Calculated properties

When ordered Hf$_{0.5}$Zr$_{0.5}$S$_2$ [No. 11] is calculated with PET-OMat-S+D3(BJ) (machine-learned potential), the formation energy is -1.69 eV per atom. When the (100) facet of Nb$_2$Mo$_3$ [No. 12] (6.5 Å film) is calculated with DFT-PBE, the γ$_{surf}$ is 3.01 J m-2. When the (010) facet of FeCoNi [No. 44] (8.8 Å film) is calculated with DFT-PBE, the work function Φ is 4.64 eV. When β-AgMgSb is calculated with DFT-PBE, the N(E) within ~0.2 eV of E$_F$ is 0.334 states/eV per atom. We ran RPBE on NaBi$_4$O$_6$I [No. 191] and found that its directional harmonic mean hole mass ⟨1/m$_h$*⟩⁻¹ is 1.430 m₀. We ran DFT-PBE on ordered AlP$_{0.25}$Sb$_{0.75}$ [No. 8] and found that its computed max. energy gap near E$_F$ is 0.460 eV and its computed E$_{LUMO}$ − E$_{HOMO}$ is 0.460 eV. When a sheet of HfNbS$_4$ [No. 10] (2 layers) is calculated with optB88-vdW, the work function Φ is 5.61 eV. We ran DFT-r2SCAN on CaMg2Sb2 [P-3m1] and found that its computed VBM–CBM gap is 1.09 eV. We ran PET-MAD-S 1.6 (machine-learned potential) on the (001) facet of aluminium orthophosphate [No. 4] (4.5 Å film) and found that its γ$_{surf}$ is 0.55 J m-2. We ran DFT (LDA) on the (100) facet of LaCoSi [No. 129] (10.0 Å film) (remark: doubtful: it includes the strain energy of another functional's geometry) and found that its γ$_{surf}$ is 1.41 J m-2. We ran DFT-r2SCAN on a neutral manganese vacancy (VMn) in sodium manganese(III) oxide [No. 13] (32-atom cell, from the pure elements) (remark: doubtful: it includes the strain energy of another functional's geometry) and found that its formation energy is 5.77 eV. When K$_{12}$C$_2$TeSe [No. 10] is calculated with DFT-r2SCAN, the computed VBM–CBM gap is 0.00 eV. When FeNi$_3$B$_2$ [No. 42] is calculated with DFT-PBEsol (remark: not the ground state), the lattice parameter along the a axis is 4.169 Å, the lattice parameter b is 7.030 Å, the lattice parameter c is 6.993 Å, the mass density is 8.218 g/cm3, the avg. NN distance r$_{NN}$ is 2.107 Å and the smallest interatomic separation is 2.084 Å. We ran DFT-PBE on the (110) facet of ScTaFe [No. 69] (4.5 Å film) (remark: doubtful: it includes the strain energy of another functional's geometry) and found that its γ$_{surf}$ is 1.98 J m-2. We ran DFT-r2SCAN on the (100) facet of CuBiOTe [No. 129] (4.0 Å film) and found that its conduction band minimum below the vacuum level is 3.66 eV. We ran DFT-PBEsol on HfTi$_2$N$_3$ [No. 164] (remark: doubtful: the k-mesh, or the interpolation on it, may be too coarse) and found that its N(E) within ~0.4 eV of E$_F$ is 0.377 states/eV per atom. We ran DFT-PBEsol on the (100) facet of barium monosilicide [No. 63] (9.9 Å film) and found that its work function Φ is 2.69 eV. When the (001) facet of rocksalt stannous telluride (9.4 Å film) is calculated with HSEsol, the computed VBM–CBM gap is 0.51 eV. Measurements on bulk SnTe (NaCl type, Fm-3m) find a band gap of 0.3 eV. We ran DFT-PBE on the (11-20) facet of sodium yttrium chloride [No. 148] (7.0 Å film) and found that its conduction band minimum below the vacuum level is 2.48 eV. We ran r²SCAN+D3(BJ) on the (010) facet of alpha-elemental gallium (15.3 Å film) (remark: doubtful: it includes the strain energy of another functional's geometry) and found that its γ$_{surf}$ is 1.34 J m-2. Experiment gives Ga (Cmce) a mean surface energy of 0.77 J/m² (293 K). We ran vdW-DF on the (001) facet of ZrSi2-type hafnium digermanide (3.8 Å film) (remark: doubtful: it includes the strain energy of another functional's geometry) and found that its γ$_{surf}$ is 1.00 J m-2. When the (11-20) surface of CoPd [R-3m] (8.0 Å film) is calculated with DFT (LDA), the work function Φ is 4.76 eV. When the (010) facet of SnPbSTe [No. 8] (6.6 Å film) is calculated with DFT-r2SCAN, the conduction band minimum below the vacuum level is 3.99 eV. We ran DFT-PBEsol on cubic PbTiO3 [Pm-3m] and found that its average ε$_∞$ is 8.639, its long-wavelength index of refraction (isotropic average) is 2.939 and its n$_e$ − n$_o$ is 0.000. When PbTiO3 (P4mm) is measured, the electronic permittivity is 7 (300 K) and the refractive index is 2.668 (ceramic, at 633 nm).